DFT results

r²SCAN+U run on LiV₄O₈ (I4̄m2) finished: mass per unit volume = 3.99 g/cm³, E_hull (compound itself excluded from the hull) = 91 meV atom⁻¹
r²SCAN+U run on RbCr₂F₆ (C2/m) (remark: the magnetic order is undecided) finished: net magnetization = 0.44 μB/atom
r2SCAN run on LuNpO4 (P4/mmm) finished: calculated E_gap = 0.38 eV
r²SCAN+rVV10 run on vulcanite CuTe (Pmmn) finished: upper band edge of the filled d manifold = -1.67 eV